Simulation summary

a free-standing (100) film of 2 cation layers cut from polar orthorhombic (Pca21) ZrO2, polar axis c, with 2 H2O taken up on each face per 26 Å² cell
functional: HSE06 on r2SCAN+rVV10 geometries
remark: this method missed its lab check; sensitive to the arrangement of H; the k-mesh can miss a band edge
IP (bulk VBM, average of both sides): 6.88 eV

a free-standing (001) film of 6 cation layers cut from tetragonal (P42/nmc) HfO2, indexed on a 3.6 × 3.6 × 5.2 Å cell, with 1 HCl taken up on each face per 25 Å² cell
functional: one-shot HSE06 on r2SCAN+rVV10 orbitals and geometries
remark: not checked against measurements; the film left that phase as it relaxed, and what it became depends on the search; sensitive to the arrangement of H; the k-mesh can miss a band edge
IE (higher-E_vac face): 8.61 eV
ionization energy of the surface with the lower vacuum level: 8.38 eV
electron affinity referenced to the higher of the slab's two vacuum levels: 3.35 eV
lower-vacuum-level-side electron affinity: 3.12 eV
calculated band gap (counting any surface states): 5.3 eV

unsupported 5-cation-layer (111) slab cleaved from ferroelectric o-Hf0.5Zr0.5O2 (Pca21), polar axis c, Hf and Zr in alternate planes, 1×2 cell, with 1 × (OH⁻ added on the positive face and H⁺ added on the negative face) per 91 Å² cell
functional: one-shot HSE06 on r2SCAN+rVV10 orbitals and geometries
remark: not checked against measurements; sensitive to the arrangement of H; the k-mesh can miss a band edge
ionization energy I at the face with positive polarization charge: 6.72 eV
ionization energy of the negative polar surface: 7.44 eV
χ (P⁺ surface): 1.97 eV
electron affinity of the negative polar surface: 2.68 eV
calculated band gap (counting any surface states): 4.8 eV

a free-standing (010) film of 3 cation layers cut from brookite (Pbca) TiO2, indexed on a 9.2 × 5.4 × 5.1 Å cell, bare
functional: HSE06 on r2SCAN+rVV10 geometries
remark: this method missed its lab check; the k-mesh can miss a band edge
IP (bulk VBM, average of both sides): 8.03 eV

freestanding (111)-oriented cubic fluorite CeO2 (Fm-3m) film 6 cation layers thick, bare
functional: r2SCAN+rVV10
remark: the same calculation in HSE06 missed its lab check; the k-mesh can miss a band edge
IP (bulk VBM, average of both sides): 6.67 eV